glassy AlOF, reaction AlH* + 2 F* → Al vacancy + AlHF2(g) at a top Al atom (originally bonded to 4 F and 2 O), rebuilt surface geometry, in-plane cell area 1.39 nm² by HSE06-D3(BJ)//r2SCAN+rVV10 (remark: not checked against measurements; one site of one small amorphous model) → desorption energy (E_des) of the etch product 4.93 eV
glassy AlF3, reaction AlI* + 2 F* → Al vacancy + AlF2I(g) at a top Al atom (originally bonded to 5 F), cell area 1.39 nm² by HSE06-D3(BJ)//r2SCAN+rVV10 (remark: not checked against measurements; one site of one small amorphous model) → desorption energy (E_des) of the etch product 3.82 eV
fluorinated beta-Ga2O3(010), 11.6 F/nm², reaction Ga(CH3COO)* + 2 F* → Ga vacancy + GaF2(CH3COO)(g) at a top Ga atom (originally bonded to 3 F and 2 O), cell area 1.37 nm² by HSE06-D3(BJ)//r2SCAN+rVV10 (remark: not checked against measurements; the surface is metastable, as it has a lower form) → desorption energy (E_des) of the etch product 4.96 eV
chlorinated m-HfO2(-111) with 9.2 Cl/nm², reaction Hf(Me2amd)2* + 2 Cl* → Hf vacancy + HfCl2(Me2amd)2(g) (Me2amd = N,N'-dimethylacetamidinate) at a top Hf atom (originally bonded to 4 O and 3 Cl), cell area 1.31 nm² by r2SCAN+rVV10 (remark: not checked against measurements; includes the strain of a crowded layer; may include a rearrangement of the surface) → desorption energy (E_des) of the etch product 2.09 eV
pristine α-Al2O3(0001), reaction Al(hfac)3* + 3 H* (on O) → Al vacancy holding 3 H + Al(hfac)3(g) at a top Al atom (originally bonded to 3 O), cell area 1.37 nm² by HSE06-D3(BJ)//r2SCAN+rVV10 (remark: not checked against measurements; a state may be metastable; crowded by its periodic images) → desorption energy (E_des) of the etch product 4.50 eV
(110)-oriented α-PdCl2, reaction Pd(CO)* + 2 Cl* → Pd vacancy + PdCl2(CO)(g) at a top Pd atom (originally bonded to 4 Cl), cell area 1.55 nm² by rev-vdW-DF2//r2SCAN+rVV10 (remark: not checked against measurements) → desorption energy (E_des) of the etch product 3.10 eV
ScF3(100) at its fivefold site, reaction Sc(NMe2)* + 2 F* → Sc vacancy + ScF2(NMe2)(g) at a top Sc atom (originally bonded to 5 F), 1.62 nm² cell by HSE06-D3(BJ)//r2SCAN+rVV10 (remark: not checked against measurements; a state may be metastable; the vacancy's form may be peculiar to r2SCAN+rVV10) → desorption energy (E_des) of the etch product 5.84 eV
bare monoclinic ZrO2(-111), reaction Zr(acac)4* + 4 H* (on O) → Zr vacancy holding 4 H + Zr(acac)4(g) at a top Zr atom (originally bonded to 6 O), 1.33 nm² cell by rev-vdW-DF2//r2SCAN+rVV10 (remark: not checked against measurements; a state may be metastable; crowded by its periodic images) → desorption energy (E_des) of the etch product 3.19 eV
MgCl2(10-14), reaction Mg(PEt3)2* + 2 Cl* → Mg vacancy + MgCl2(PEt3)2(g) at a top Mg atom (originally bonded to 5 Cl), 1.56 nm² cell by RPBE//r2SCAN+rVV10 (remark: not checked against measurements; a state may be metastable) → desorption energy (E_des) of the etch product -0.25 eV
(100) surface of HfF4, reaction HfBr4* → Hf vacancy + HfBr4(g) at a top Hf atom (originally bonded to 6 F), cell area 1.52 nm² by r2SCAN+rVV10 (remark: not checked against measurements; a state may be metastable) → desorption energy (E_des) of the etch product 1.97 eV
glassy HfOF2, reaction Hf(CH3)2* + 2 F* → Hf vacancy + HfF2(CH3)2(g) at a top Hf atom (originally bonded to 6 F), cell area 1.39 nm² by HSE06-D3(BJ)//r2SCAN+rVV10 (remark: not checked against measurements; one site of one small amorphous model) → desorption energy (E_des) of the etch product 2.24 eV
CoCl2(10-14) with an extra CoCl2 formula unit, reaction Co* + 2 Cl* → CoCl2(g) at the added Co atom (originally bonded to 4 Cl), cell area 1.49 nm² by RPBE//r2SCAN+rVV10 (remark: not checked against measurements; its electronic state is in doubt) → desorption energy (E_des) of the etch product 0.34 eV